Computed values

According to r²SCAN on HSE06 geometries, a Mg substitutional in diamond-cubic germanium (Fd-3m, cubic) (at the measured lattice, charge -1, spin 1/2, about Cs symmetry) (remark: not fully relaxed; probably depends on the cell's size; sensitive to the k-mesh) has a net spin on all the Ge atoms of 0.94 electrons and a net spin on all the Mg atoms of 0.06 electrons. At the PBEsol on HSE06 geometries level, interstitial Mn in zinc-blende SiGe (F-43m) (an ordered alloy, charge 0, spin 3/2, about C3v symmetry) (remark: the ground state is unsure) shows a net spin on all the Ge atoms of -0.01 electrons, a net spin on all the Mn atoms of 2.89 electrons and a net spin on all the Si atoms of 0.11 electrons. At the PBEsol on HSE06 geometries level, Pt substituting for Ge in rutile germanium dioxide (P4<sub>2</sub>/mnm, tetragonal) (charge +1, spin 1/2, about D2h symmetry) shows a net spin on all the Ge atoms of -0.01 electrons, a net spin on all the O atoms of 0.69 electrons and a net spin on all the Pt atoms of 0.32 electrons. According to HSE06, Ge substituting for La in A-type lanthanum oxide (charge -2, spin 1/2, about C1 symmetry) (remark: this charge is never the stable one) has a net spin on all the Ge atoms of 0.50 electrons, a net spin on all the La atoms of 0.15 electrons and a net spin on all the O atoms of 0.35 electrons. At the HSE06 level, the complex formed by Hf substituting for Zr and Ge substituting for Zr in baddeleyite (zirconia) (charge -1, spin 1/2, about C1 symmetry) (remark: this charge is never the stable one) shows a net spin on all the Ge atoms of 0.49 electrons, a net spin on all the Hf atoms of 0.00 electrons, a net spin on all the O atoms of 0.46 electrons and a net spin on all the Zr atoms of 0.05 electrons.